First-principles data

monoclinic Re3WON7H4 (space group Pm, No. 6), scheme: MBD-FI, parts: layers by HSE06+TS (on r2SCAN+rVV10's structures) → interlayer binding energy at the HSE06+TS level 149.3 meV Å⁻²
rhombohedral vanadium(IV) sulfide (VS2) (space group R-3m, No. 166), scheme: MBD-FI, parts: layers by HSE06+TS (on r2SCAN+rVV10's structures) → interlayer binding energy at the HSE06+TS level 17.7 meV Å⁻²